Computed values

formula  symmetry  functional  result
ordered Na0.625Li0.375Br  R-3m, No. 166  r²SCAN  effective mass of electrons 0.35 m₀
Li2TlGaO4  I-42m, No. 121  r²SCAN  effective mass of electrons 0.31 m₀
PbCu4(AsO4)3  P-1  r2SCAN+U  net magnetization 0.00 μ_B/atom
BaMo6Te8  R-3, No. 148  r2SCAN+rVV10  volume 26.2 Å³ per atom